Simulation summary

With DFT-PBEsol, we obtain for Be3NiTi2 (#166) a mean current spin polarization ⟨P⟩ (e-ph scattering only) of -35 %, a maximum current spin polarization in any direction (electron–phonon scattering only) of 40 %, a magnitude of the mean phonon-limited current spin polarization of 35 % and a ρ_ph(300 K) along the most conductive axis of 38.84 μΩ-cm.

With DFT-PBEsol, we obtain for Fe5SiB2 (I4/mcm) a mean current spin polarization ⟨P⟩ (e-ph scattering only) of 23 %, a maximum current spin polarization in any direction (electron–phonon scattering only) of 24 %, a magnitude of the mean phonon-limited current spin polarization of 23 % and a ρ_ph(300 K) along the most conductive axis of 61.74 μΩ-cm.